[r2SCAN+rVV10] initially bare Ge(100), with buckled dimers (p(2×2)), after adsorbing 6.3 HCl per nm², 1.28 nm² cell (remark: a rebuilt layer, which a real surface needn't reach; from a provisional projection): mean Cl-Ge ICOHP (added Cl bonded to 1 Ge) = -6.25 eV, mean Cl-Ge bond order ICOBI (added Cl bonded to 1 Ge) = 0.88